Ho3S4 (Cmmm, no. 65) was studied in r²SCAN, where its ħω_p (r²SCAN) equals 3.83 eV, its line resistivity at 8 nm linewidth and 300 K (square cross-section, r2SCAN) equals 48.7 μΩ cm, its electrical resistivity due to phonon scattering at 77 K, calculated with Ziman's formula and the r2SCAN functional equals 3.87 μΩ cm, its Drude relaxation time at 300 K (r2SCAN) equals 13.4 fs, its temperature coefficient of resistivity (TCR) due to electron-phonon scattering at 300 K, calculated with r2SCAN equals 0.368 % per K and its ρ_max/ρ_min over crystal directions in r2SCAN equals 1.19.